Calculated properties

* AgNb2 [I4/mcm, no. 140]: PET-OMat-S (machine-learned potential) energy of formation 0.46 eV per atom
* TaCuCo4 [F-43m]: HSE06 (remark: doubtful: the run may have ended in a false, metastable or unconverged electronic or spin state) lowest optical phonon at the zone centre (negative if imaginary) -268.8 cm⁻¹
* TiMnPb [P63/mmc]: r2SCAN+rVV10 (remark: doubtful) density of states within about 0.2 eV of the Fermi level 0.540 states/eV per atom, spin polarisation near the Fermi level -21.74 %, largest spin moment on one atom 3.844 μB
* SrAu2Zn [R-3m], on the lattice of SrRh2Zn: r2SCAN resistivity at 300 K 11.6 μΩ cm
* ZrRuSn [P-62m]: PET-OMat-S (machine-learned potential) (remark: without LO-TO splitting) top optical phonon 214 cm⁻¹
* AgCd5 [P-6m2, no. 187]: r2SCAN volume 20.4 Å³ per atom
* Sr2HfAlO6 [Fm-3m]: OFR2 density of states within about 0.2 eV of the Fermi level 0.460 states/eV per atom
* FeB-type TiSi [Pnma], +1% biaxial strain in the (001) plane: r2SCAN (remark: without LO-TO splitting) top optical phonon 449 cm⁻¹
* FrTl2NbS4 [I-42m], +1.6% uniaxial strain along [110], other dimensions held: r2SCAN lowest optical phonon at the zone centre (negative if imaginary) 22.38 cm⁻¹, mean electronic relative permittivity 4.967, long-wavelength refractive index (mean over directions) 2.229
* SSeSr [Cmcm, no. 63]: HSE06+D3 density 3.982 g/cm³, mean distance to the nearest neighbour 2.532 Å, lattice constant a 4.104 Å, lattice constant b 19.72 Å, lattice constant c 4.095 Å, mean distance from the Sr site to its 9 nearest neighbours 3.163 Å
* AgHf2LiPd2 [Amm2, no. 38]: MACE-MPA-0 (machine-learned potential) volume 17.5 Å³ per atom
* ordered Cs0.5Li0.5AgTe [P-3m1, no. 164]: LDA (remark: doubtful: it includes the strain energy of another functional's geometry) energy of formation -0.57 eV per atom